DFT results

## ZrO2:Al (Pca2₁, 6.25% cation-site substitution, 1.56% of O sites vacant for charge balance), (111) film at +2% biaxial strain, one quasi-random Zr30Al2O63 cell, single domain, axis 1 the long one and 3 along the polarization as counted from fluorite
DFT-PBEsol results
remark: not checked against measurements
elastic constant C11: 210 GPa
elastic constant C22: 281 GPa
elastic constant C33: 346 GPa
elastic constant C23: 89 GPa
elastic constant C13: 53 GPa
elastic constant C12: 36 GPa

## rutile titania (P42/mnm, no. 136)
G0W0@PBEsol on r2SCAN+rVV10 geometries results
remark: not checked against measurements
calculated band gap: 3.56 eV
expt.: band gap 3.0 eV (rutile, direct)

## InGaZnO4 in the amorphous state, O atom (bonded to 2 In, 1 Ga and 1 Zn; 2.90 Å from the defect) at an O vacancy holding two H (charge 0; as two H on metals; the missing O was bonded to 2 In and 1 Ga; nearest metals In at 2.0 Å, Ga at 2.0 Å, In at 2.9 Å, Ga at 3.6 Å and Ga at 3.9 Å)
LAK on r2SCAN geometries results
remark: such values missed their lab check; a learned potential made the glass; includes a lasting rearrangement of the glass
quadrupole coupling C_Q of ¹⁷O: 3.12 MHz

## the reaction Ti(CH3)2Cp2* → Ti(CH2)(CH3)Cp2* + H* on Si-terminated TiSi(210) (axes b < c < a)
harmonic transition-state theory on rev-vdW-DF2 results
remark: this method missed its lab check on barriers; the barrier may be too low, as DFT didn't follow the whole path
log10 of the forward rate constant in s⁻¹ (200 °C): 3.4
log10 of the forward rate constant in s⁻¹ (300 °C): 5.0
log10 of the forward rate constant in s⁻¹ (400 °C): 6.1
log10 of the backward rate constant in s⁻¹ (300 °C, per site at unit coverages): 1.6
log10 of the reaction probability per collision from the gas (300 °C): -3.7

## amorphous phase of In-Ga-Zn-O with 2:1:3 cation stoichiometry, metal atom (of those within 4 Å) whose 1s level changes most at an O vacancy (charge +2)
DFT-r2SCAN results
remark: such values missed their lab check; a learned potential made the glass; some sites include a lasting rearrangement of the glass
size of the quadrupole coupling C_Q of ⁶⁷Zn (mean over 4 sites where that is Zn): 35.4 MHz
size of the quadrupole coupling C_Q of ⁶⁷Zn (lowest of 4 sites where that is Zn): 17.1 MHz
size of the quadrupole coupling C_Q of ⁶⁷Zn (highest of 4 sites where that is Zn): 55.6 MHz
scatter (1σ) of the size of the quadrupole coupling C_Q of ⁶⁷Zn (over 4 sites where that is Zn): 15.8 MHz

## hydrogenated amorphous silicon, with 10% H (modelled as H12Si108), one N2 molecule, at one cell's bottleneck, in a ring of 16 Si atoms, centred 1.34 Å from the nearest atom of the undisturbed glass, closest contact N to H 2.07 Å
PBE0-D3(BJ) on r2SCAN+rVV10 geometries results
remark: not checked against measurements; a learned potential made the glass; for the intact gas, which may also react with the glass
barrier to permeation (highest point of the easiest path through the glass, relative to the free gas): 1.60 eV
barrier to diffusion (highest point of the easiest path through the glass, relative to the lowest site): 1.50 eV

## SiH3(NEt2) adsorbed on bare Ir(111), coverage 0.98 per nm², reacted: split into SiC4H10N (on Ir) and 3 × H (on Ir), 3 Si-H bonds opened
r2SCAN+rVV10 results
remark: this method missed its lab check
reactive adsorption energy from the gas (negative if exothermic): -4.36 eV

## Cl on O's site in amorphous In-Ga-Zn oxide (In:Ga:Zn = 2:3:1), at an O site originally bonded to Ga at 1.94 Å, Ga at 2.06 Å, In at 2.23 Å, In at 2.37 Å
DD-PBE0 results
remark: a learned potential made the glass; not checked against measurements; one site in one model; includes a lasting rearrangement of the glass
transition level below conduction band (+1/-1): 0.35 eV

## amorphous Si3N4 with 4.3 NH2 and 4.3 NH per 100 Å² of surface, bis(ethylbenzene)molybdenum adsorbed on a full inhibitor layer of acetic acid (bound by AcOH + NH2* → C2H3O2* + NH3; 4.3 per nm²), less one molecule per cell,, 1.16 nm² cell
transition-state theory on ωB97M-V//r2SCAN+rVV10 results
remark: not checked against measurements; one patch of a glass that a learned potential made; the slab has a lower form; with estimated vibrations
Arrhenius activation energy of molecular desorption (250 °C): 1.17 eV
log10 of the rate constant of molecular desorption in s⁻¹ (150 °C): 4.5
log10 of the rate constant of molecular desorption in s⁻¹ (250 °C): 7.2
log10 of the rate constant of molecular desorption in s⁻¹ (350 °C): 9.0

## pair of neutral Tc and Ir atoms in vacuum, lowest electronic state found, head-on collision, by centre-of-mass energy
scalar-relativistic CCSD(T) results
remark: not checked against measurements; lacks spin-orbit coupling, which matters here
distance of closest approach (at 10 eV): 1.562 Å
distance of closest approach (at 30 eV): 1.392 Å
distance of closest approach (at 100 eV): 1.172 Å

## amorphous indium zinc oxide with an atomic In:Zn ratio of 1:3, O atom (bonded to 5 Zn; to 4 Zn without the defect; 3.82 Å from the defect) at an O vacancy (charge +2; the missing O was bonded to 4 Zn; nearest metals Zn at 2.4 Å, Zn at 2.5 Å, Zn at 2.5 Å, Zn at 2.6 Å and Zn at 2.8 Å)
LAK on r2SCAN geometries results
remark: such values missed their lab check; a learned potential made the glass
quadrupole coupling C_Q of ¹⁷O: 1.99 MHz

## In-doped wurtzite ZnO with In on 12.5% of cation sites and charge-compensating vacancies on 6.25% of cation sites, stress-free, one quasi-random Zn39In6O48 cell
DFT-PBEsol results
remark: the same calculation in r2SCAN+rVV10 missed its lab check; the gap is narrow, which makes responses unsure
optical permittivity perpendicular to c: 5.45
optical permittivity along c: 5.40

## disilicon dinitride oxide (Cmc21, no. 36), Al–H defect pair (Al_{Si}–H_{i}), charge +1, spin 1/2, about C1 symmetry, nucleus: O with 2 Si at 1.61 to 1.65 Å, 2.68 Å from the atom with the most spin
DFT-HSE06 results
principal ¹⁷O hyperfine value (smallest in size): 4.34 MHz
principal ¹⁷O hyperfine value (middle in size): 4.47 MHz
principal ¹⁷O hyperfine value (largest in size): -9.50 MHz
core-polarization part of the isotropic ¹⁷O hyperfine coupling: 3.71 MHz

## ZrBr3⁺ + Cl + 2e⁻ channel in electron ionization of gaseous ZrClBr3
r2SCAN-D4//ωB97X-D3(BJ) results
remark: not checked against measurements
thermochemical threshold energy at 0 K: 12.52 eV

## diamond cubic Si (Fd-3m), I on Si's site
DFT-HSE06 results
transition level above valence band (+2/+1): 0.41 eV
transition level below conduction band (+2/+1): 0.74 eV
transition level above valence band (+1/0): 0.99 eV
transition level below conduction band (+1/0): 0.15 eV

## the reaction CH3CCH* → CH3CC* + H* on Mo(110)
r2SCAN+rVV10//rev-vdW-DF2 results
remark: not checked against measurements
reaction energy (each species adsorbed separately): -0.09 eV

## the reaction Al(C2H5)(Cp)* → Al(Cp)* + C2H5* on Al/Sc-terminated Al3Sc(111)
optB88-vdW//rev-vdW-DF2 results
remark: the same calculation in rev-vdW-DF2 missed its lab check
activation barrier from the adsorbed reactant: 0.66 eV

## BSG (Si30B8O72, B:Si = 4:15), one H2 molecule, at one cell's bottleneck, in a ring of 8 Si, 2 B and 10 O atoms, centred 2.05 Å from the nearest atom of the undisturbed glass, closest contact H to O 2.27 Å
r2SCAN+rVV10 results
remark: the glass is a bond-switching model
length of the hop over the barrier: 5.8 Å
largest net move of an atom of the glass in the hop over the barrier: 0.2 Å
barrier of that single hop from its shallower side (at coarser settings): 0.34 eV
barrier of that single hop from its deeper side (at coarser settings): 0.48 eV

## amorphous gallium zinc oxide with an atomic Ga:Zn ratio of 2:1, O atom (bonded to 2 Ga and 1 Zn; 3.12 Å from the defect) at an O vacancy holding one H (charge +1; as H on metal; the missing O was bonded to 3 Ga; nearest metals Ga at 1.8 Å, Ga at 2.0 Å, Ga at 2.3 Å, Ga at 3.3 Å and Zn at 3.4 Å)
DFT-r2SCAN results
remark: not checked against measurements; a learned potential made the glass; without the cell's charged background, about 0.2 eV higher per unit of positive charge; with the core hole its sign may differ
initial-state O 1s binding-energy shift (relative to its element's mean in the defect-free film): 0.16 eV
initial-state O 1s binding-energy shift (relative to the same atom without the defect): 0.16 eV

## Hf0.5Zr0.5O2:Sc (Pca2₁, 6.25% cation-site substitution, 1.56% of O sites vacant for charge balance), (001) film at +3% biaxial strain, one quasi-random Hf15Zr15Sc2O63 cell, lowest unconstrained path found for polarization reversal in 32 formula units
DFT (LDA) results
remark: not checked against measurements; the path passes a structure below both polar states; its saddle is one of uniform reversal
switching barrier: 10.1 meV per formula unit

## α-aluminum oxide, interstitial Ta atom (Ta_{i})
DFT-r2SCAN results
distance from the Ta atom to its nearest neighbour, O (charge +3): 1.89 Å
distance from the Ta atom to its nearest neighbour, O (charge +1): 2.15 Å
distance from the Ta atom to its nearest neighbour, O (charge 0): 2.17 Å
distance from the Ta atom to its nearest neighbour, O (charge -2): 2.17 Å
distance from the Ta atom to its nearest neighbour, O (charge -3): 2.20 Å

## the aqueous cleavage of the Si-Si bond of SiH2(OH)-Si(GeH3)3 (a cluster model of SiGe) by F⁻, 3 further explicit waters, etchant at 1 mol/L, associative path
ωB97M-V/SMD//B3LYP-D4 results
remark: this method missed its lab check
Gibbs energy of the reactant complex relative to the separated reactants (25 °C): 27.8 kJ/mol
Gibbs energy of the first transition state relative to the separated reactants (Si-F forms, 25 °C): 38.6 kJ/mol
Gibbs energy of the first intermediate relative to the separated reactants (adduct, 25 °C): 28.6 kJ/mol
Gibbs energy of the second intermediate relative to the separated reactants (with the bond broken and a new group on the center, 25 °C): 14.3 kJ/mol
Gibbs energy of the third transition state relative to the separated reactants (H transfer, 25 °C): 29.5 kJ/mol
Gibbs energy of the product complex relative to the separated reactants (25 °C): -51.5 kJ/mol

## an isolated pair of neutral Zr and Re atoms, lowest electronic state found, relative to the separate atoms
scalar-relativistic Hartree-Fock results
remark: not checked against measurements
interaction energy (0.35 Å apart): 10101.7 eV
interaction energy (0.4 Å apart): 6940.4 eV
interaction energy (0.45 Å apart): 4871.6 eV
interaction energy (0.5 Å apart): 3437.1 eV
interaction energy (0.6 Å apart): 1816.7 eV
interaction energy (0.7 Å apart): 1040.7 eV

## PtSi (Pnma), Ti on Si's site
DFT-PBEsol results
remark: not checked against measurements; the crystal distorts easily, so it may depend on the cell
formation energy relative to that of Ti's most stable site (extreme Pt-rich limit, where a native defect costs no energy): 0.08 eV
formation energy relative to that of Ti's most stable site (extreme Si-rich limit, where a native defect costs no energy): 2.01 eV
formation energy relative to that of Ti's most stable site (chemical potentials midway between their two extremes): 1.04 eV

## free-standing rock-salt (Fm-3m) MgO(110) slab with 10 cation layers, 2×2 cell, with 2 × (O added as a peroxide) on each face per 50 Å² cell
PBEsol on r2SCAN+rVV10 geometries results
remark: not checked against measurements
surface energy (mean of both faces, relative to the crystal and free O2 at 0 K): 2.12 J/m2
energy relative to the bulk rock salt (Fm-3m) phase and free O2 at 0 K: 327.7 meV per cation
energy change from the bare film (per O added as a peroxide, taking up O2, negative if favorable): -0.382 eV
magnitude of the difference between its faces' vacuum levels: 0.00 eV

## amorphous In-Ga-Zn oxide (In:Ga:Zn = 3:1:2), In atom (bonded to 5 O at 2.02 to 2.27 Å), defect-free, quenched sample 6
r2SCAN with semicore states results
remark: such values missed their lab check, which had only other elements; a learned potential made the glass
quadrupole coupling C_Q of ¹¹⁵In: -344 MHz

## bare Cu(111) slab, reaction [C2H5O]* + Hf(NEtMe)4 → NEtMe* + [C2H5O]Hf(NEtMe)3 (Hf(NEtMe)4 = tetrakis(ethylmethylamido)hafnium) at a full inhibitor layer of ethanol (bound by EtOH → C2H5O* + ½ H2; 4.7 per nm²), less one molecule per cell,, 1.48 nm² cell
rev-vdW-DF2//r2SCAN+rVV10 results
remark: not checked against measurements
transition-state energy (relative to the separated reactants): 0.47 eV
activation barrier (from the adsorbed state): 1.28 eV
reaction energy (from the separated reactants to the adsorbed products): -0.74 eV
reaction energy (from the separated reactants to the separated products): -0.12 eV

## P21/c-phase ZrO2 with 6.25% of cation sites Y, 3.12% of cation sites Ge and 1.56% of O sites vacant to compensate charge, stress-free, one quasi-random Zr29Y2GeO63 cell
r2SCAN+rVV10 results
remark: not checked against measurements
mean optical permittivity: 4.76

## aqueous Ge(SiH3)(OH)2-SiH3 + HF + H3O⁺ reaction (Ge–Si cleavage, SiGe cluster model), 3 further explicit waters, etchant at 1 mol/L, its parts already together, an alternative to the lowest path found, associative path
ωB97M-V/SMD//B3LYP-D4 results
remark: this method missed its lab check; ωB97M-V's barriers for Ge and SiGe are far above those from measured etch rates
Gibbs energy barrier at 25 °C (largest rise from the reactants or any minimum reached first): 167.5 kJ/mol

## pair of neutral Ru and Pb atoms in vacuum, lowest electronic state found, the interaction energy over the bare nuclei's repulsion
scalar-relativistic r2SCAN results
remark: not checked against measurements
screening function (0.9 Å apart): 0.00820
screening function (1 Å apart): 0.00579

## gaseous GeMe3(dmae), name: (2-dimethylaminoethoxy)trimethylgermane
ωB97M-V//ωB97X-D3(BJ) results
change in the cation's energy on relaxing from the neutral's geometry: -1.07 eV

## intermediate in the aqueous oxidation of the Si-Si bond of SiH(OH)2-SiH3 (a cluster model of silicon) by peracetic acid, 3 further explicit waters, etchant at 1 mol/L, multistep oxidation; at this point: adduct
B3LYP-D4/C-PCM results
Si-Si distance (bond to the leaving group): 2.393 Å